Simulation summary

r2SCAN+rVV10 run on Cu2CdSiSeS3 (Cm), (010) surface finished: surface energy = 0.76 J/m2
DFT (r2SCAN) run on Mg3ZnO4 (Cm), (010) surface finished: surface energy = 1.45 J/m2
DFT (r2SCAN) run on AlMoZr (Amm2, orthorhombic), (111) slab finished: surface energy = 2.26 J/m2
DFT (r2SCAN) run on TbMn6Ge6 (P6/mmm), (10-10) surface finished: surface energy = 1.35 J/m2
DFT (r2SCAN) run on Al2Cu2Se3S (C2, monoclinic), (11-1) slab finished: surface energy = 0.51 J/m2
r2SCAN+rVV10 run on wurtzite MgSe (P63mc), (21-30) surface finished: surface energy = 0.61 J/m2
DFT (r2SCAN) run on Mn2Co3Al (P-3m1), (0001) surface finished: surface energy = 2.73 J/m2
DFT (r2SCAN) run on GeAs4O12 (Pbcn), (110) surface finished: surface energy = 0.46 J/m2